Crystal, System, Functional, Remark, C_Q (e²qQ/h) of ⁶⁷Zn [MHz]
amorphous InGaZnO4 with a low mass density of 5.53 g cm⁻³, "Zn atom (bonded to 3 O; 3.27 Å from the defect) at an O vacancy (charge 0; the missing O was bonded to 1 Ga and 3 Zn; nearest metals Zn at 1.7 Å, Ga at 1.8 Å, Zn at 2.2 Å, Zn at 3.3 Å and Zn at 3.5 Å)", LAK on r²SCAN geometries, such values missed their lab check; a learned potential made the glass, 50.4